Simulation summary

DD-PBE0 on HSE06 geometries predicts that substitutional O on the P site neighboring substitutional S on the P site in zinc-blende GaP (charge +1, spin 1/2, about Cs symmetry, nucleus: P with 4 Ga at 2.35 to 2.37 Å, 2.37 Å from the atom with the most spin, mean of 2 alike) (remark: this charge is never the stable one; the isotropic part lacks core polarization) has a ³¹P Fermi contact hyperfine constant of 118 MHz and an axial hyperfine parameter b of phosphorus-31 (with A∥ = a + 2b) of 25.7 MHz. HSE gives substitutional P on the Si site neighboring substitutional P on the Si site in sinoite (N2OSi2) (charge +1, spin 1/2, about C1 symmetry, nucleus: P with 1 O at 1.50 Å and 3 N at 1.66 Å, part of the defect, 3.44 Å from the atom with the most spin) (remark: this charge is never the stable one; the isotropic part lacks core polarization) a ³¹P Fermi contact hyperfine constant of 47.7 MHz and an axial hyperfine parameter b of phosphorus-31 (with A∥ = a + 2b) of 9.63 MHz.